* amorphous InGaZnO<sub>4</sub> (a-InGaZnO<sub>4</sub>), O atom (bonded to 2 In, 1 Ga and 1 Zn at 1.85 to 2.30 Å), sample 3, generated by quenching, no defect introduced: r2SCAN (remark: such values missed their lab check; a learned potential made the glass) ¹⁷O quadrupole coupling C_Q (eQV_zz/h) -2.04 MHz, asymmetry η<sub>Q</sub> of the quadrupole coupling tensor 0.50